Simulation summary

the reaction CH3NH* → CH3N* + H* on Rh(111) by rev-vdW-DF2 (remark: not checked against measurements) -> reaction energy (each species adsorbed separately) -0.52 eV
the reaction Ru(cymene)(tmm)* → Ru(cyclo[C(C(CH3)2)CHCHC(CH3)CHCH])(tmm)* + H* on Ru(0001), cymene: p-cymene, tmm: trimethylenemethane by rev-vdW-DF2 (remark: this method puts whole depositions too far uphill) -> reaction energy (each species adsorbed separately) -3.10 eV
amorphous In-Zn mixed oxide with a molar In-to-Zn ratio of 2:1, O atom (neighbours Zn at 2.01 Å (which has 4 O), In at 2.11 Å (5 O), In at 2.11 Å (6 O); 2.48 Å from the defect) at an O vacancy holding one H (charge -1; as H on metal; the missing O was bonded to 3 In and 1 Zn; nearest metals Zn at 1.8 Å, In at 1.8 Å, In at 2.2 Å, Zn at 2.9 Å and In at 3.2 Å) by DFT-r2SCAN (remark: such values missed their lab check; a learned potential made the glass; it may ionize in a larger cell; metals trap two of the electrons, and in HSE06 such forms are almost never as stable as charge +1; the sign means little, as η is near 1) -> quadrupole coupling C_Q of ¹⁷O -3.82 MHz, field-gradient asymmetry η 0.95
clean molybdenum (110) surface, MoCl5 adsorbed on a full inhibitor layer of acetic acid (bound by AcOH → C2H3O* + O* + ½ H2; 3.9 per nm²), 1.54 nm² cell, gas at 10 Pa by transition-state theory on optB88-vdW//r²SCAN+rVV10 (remark: not checked against measurements; with estimated vibrations) -> log10 of the equilibrium fractional coverage by the intact molecule, ignoring reactions (400 °C) -0.3
F-doped 180° (010) domain wall (F on the O site) in the polar orthorhombic Pca2_1 phase of Hf₀.₅Zr₀.₅O₂, with the tetragonal pattern reversed and the polar layers in register, which is locally Pbca, cations ordered in planes that alternate along c, charge +1, defect at (0.25, 0.25, 0.25) of the non-polar parent's cell, 4-fold O site, one defect per 53 Å² of wall, wall moving with oxygen crossing the cation plane by r²SCAN+rVV10 (remark: not checked against measurements) -> barrier for the same area of wall without the defect 0.743 eV
single Sb adatom on freestanding graphene with a four-atom hole (one C and its three neighbours) passivated by one H per rim atom (6 rim atoms) by r²SCAN+rVV10 (remark: not checked against measurements) -> barrier to pass through the sheet from where it lands 1.09 eV, barrier to pass through the sheet from its deepest site 1.30 eV
isolated neutral Ne–La atom pair, lowest electronic state found, relative to the separate atoms by scalar-relativistic MP2 (remark: not checked against measurements) -> interaction energy (1.1 Å apart) 58.67 eV, interaction energy (1.2 Å apart) 39.97 eV, interaction energy (1.4 Å apart) 19.56 eV, interaction energy (1.5 Å apart) 13.55 eV, interaction energy (1.6 Å apart) 9.346 eV, interaction energy (1.8 Å apart) 4.448 eV
TiSi2 (Fddd), Co migration by the vacancy mechanism, on Ti's site, paired with a vacancy of Ti, axes a < b < c by DFT-r2SCAN (remark: this method missed its lab check; a structure wasn't relaxed in its final electronic state; an upper bound) -> activation energy of diffusion at a fixed vacancy concentration 3.75 eV
NH₂/NH-terminated amorphous Si₃N₄ (4.3 NH₂/nm², 4.3 NH/nm²), MoO2Cl2 adsorbed on a full inhibitor layer of 1,2-ethanedithiol (bound by ethanedithiol + NH2* → C2H5S2* + NH3; 3.4 per nm²), 1.16 nm² cell by transition-state theory on r²SCAN+rVV10 (remark: not checked against measurements; one patch of a glass that a learned potential made; the reference layer relaxed to a lower form; the slab has a lower form; with estimated vibrations) -> Arrhenius activation energy of molecular desorption (400 °C) 0.63 eV, log10 of the prefactor of molecular desorption in s⁻¹ (400 °C) 17.8, log10 of the rate constant of molecular desorption in s⁻¹ (250 °C) 11.7, log10 of the rate constant of molecular desorption in s⁻¹ (400 °C) 13.1
wurtzite CdS (P63mc), C on S's site by DFT-HSE06 -> emission width at 300 K (hole capture at charge -1) 0.40 eV
H₃O⁺-assisted hydrolysis of Si(CH₃)(NH₂)₂–NHSiH₃ (a cluster mimicking SiCN) at the Si–N bond in water, 3 further explicit waters, etchant at 1 mol/L, associative path by r²SCAN-D4/SMD//B3LYP-D4 (remark: this method missed its lab check; probably overstates the barrier, as another protonated group would leave first; ωB97M-V's Si-N barriers are far below those from measured etch rates) -> Gibbs energy barrier at 25 °C (largest rise from the reactants or any minimum reached first, even off the path) 60.7 kJ/mol, log10 of the Eyring rate per bond in s⁻¹ (25 °C, 1 mol/L of etchant) 2.2
one nickel atom on free-standing graphene with a six-atom hole (one ring) whose 6 rim atoms are replaced by oxygen, at its deepest site by r²SCAN+rVV10 -> distance from the sheet's mid-plane 0.33 Å, Bader charge of Ni 0.78 e, Hirshfeld moment of Ni 0.00 μB, net spin moment 0 μB, shortest Ni-O distance 1.72 Å, shortest Ni-C distance 1.79 Å
low quartz (silicon dioxide), hydrogen–boron complex (Hᵢ–B(Si)), charge -1, spin 1/2, about C1 symmetry by DD-PBE0 on HSE06 geometries (remark: this charge is never the stable one) -> net spin on all the B atoms 0.00 electrons, net spin on all the H atoms 0.83 electrons, net spin on all the O atoms 0.17 electrons, net spin on all the Si atoms 0.00 electrons
SiCl₃OH* dissociation to SiCl₃* + OH* on Si-terminated WSi₂(112) (tetragonal phase) by harmonic transition-state theory on r²SCAN+rVV10//rev-vdW-DF2 (remark: the same calculation in rev-vdW-DF2 missed its lab check on barriers; the saddle is mainly another motion than the bond's breaking) -> log10 of the forward rate constant in s⁻¹ (200 °C) 3.5, log10 of the forward rate constant in s⁻¹ (300 °C) 5.0, log10 of the forward rate constant in s⁻¹ (400 °C) 6.0, log10 of the backward rate constant in s⁻¹ (300 °C, per site at unit coverages) -5.2, log10 of the reaction probability per collision from the gas (300 °C) -7.1
a-InGaZnO₄ obtained at a quenching rate of 270 K ps⁻¹, 12 O atoms (those within 4 Å of the defect) at an O vacancy (charge +2; the missing O was bonded to 2 In and 1 Zn; nearest metals Zn at 2.0 Å, In at 2.5 Å, In at 2.6 Å, Zn at 2.8 Å and Zn at 3.0 Å) by DFT-r2SCAN (remark: not checked against measurements; a learned potential made the glass; includes a lasting rearrangement of the glass; without the cell's charged background, about 0.2 eV higher per unit of positive charge) -> mean initial-state O 1s binding-energy shift (relative to the same atoms without the defect) 0.06 eV
SiH(NMe2)3 adsorbed on a free monolayer of h-BN, coverage 0.74 per nm², intact by RPBE-D3//r²SCAN+rVV10 (remark: not checked against measurements) -> adsorption energy (negative if bound) -0.54 eV